Calculated properties

formula	symmetry	case	functional	remark	result
AcAu3Zn2	Cmcm	-	r²SCAN	-	incompressibility 87 GPa
Ca2Sn3O8	C2/m	-	DD-r²SCANH with spin-orbit coupling	-	calculated band gap 5.77 eV
half-Heusler NbFeSb	-	Zr at the Nb position	the study of a defect (r²SCAN+rVV10, against HSE06's band edges)	-	defect formation energy (DFE) with EF at the center of the band gap, under defect-favoring growth conditions 0.35 eV
BiIn7Sb24S48	Cm	-	HSE06+D3	-	enthalpy of formation -0.28 eV atom⁻¹
L12 TiCo3	Pm-3m	(111) surface	r²SCAN	-	energy of hydrogen adsorption with the regularized-restored SCAN (r²SCAN) functional -0.897 eV
(112) Mg3ZrCd4 surface	P4/mmm	-	r²SCAN	on (112), next to Cd and Zr	E_ads(dissociated H2, adjacent fragments, r2SCAN) -0.85 eV
Sr3Cu2O5	Immm	-	r²SCAN	-	largest site-resolved magnetic moment 0.47 Bohr magnetons; μ0M 0.00 T; energy of the lowest non-ferromagnetic order relative to the ferromagnetic state -79 meV per magnetic atom
Gd8TaNb7O32	C2	-	HSE06	-	calculated electronic band gap Eg with SOC included 5.26 eV
Ba2ZnTeO6	Fm-3m	neutral O vacancy	HSE06	-	net moment change per monovacancy (ΔM_vac) 0.00 Bohr magnetons
(110) AgIn2AsS2 surface	Cc	-	r²SCAN+rVV10	-	surface energy γ 0.64 J m⁻²
CoIr	Pmma	elements: metals	r²SCAN	-	ΔE for the lowest-energy site swap of two unlike atoms 0.20 eV
Ca2CdP2	Cmc21	-	r²SCAN, without spin-orbit coupling, over all directions	-	me* 0.46 m₀